First-principles data

r2SCAN with HSE06 band edges gives interstitial Mg in hexagonal RbMgF3 [P63/mmc] (remark: further charges may be stable) a no. of unpaired e⁻ (charge +2) of 0.00, a no. of unpaired e⁻ (charge +1) of 1 and a no. of unpaired e⁻ (charge 0) of 0.00.
r2SCAN with HSE06 band edges gives a silicon vacancy in bridgmanite (magnesium metasilicate) [Pnma] a no. of unpaired e⁻ (charge -3) of 1 and a no. of unpaired e⁻ (charge -4) of 0.00.
r2SCAN with HSE06 band edges predicts that antisite palladium on the sodium sublattice in Na2O2Pd [Immm] has a no. of unpaired e⁻ (charge +1) of 0.00, a no. of unpaired e⁻ (charge 0) of 1 and a no. of unpaired e⁻ (charge -1) of 0.00.
r2SCAN+rVV10 with HSE06 band edges gives Mg vacancy in Mg4TeSe3 [R3m] (site 3a at 0 0 0) (remark: further charges may be stable) a no. of unpaired e⁻ (charge -1) of 1 and a no. of unpaired e⁻ (charge -2) of 0.00.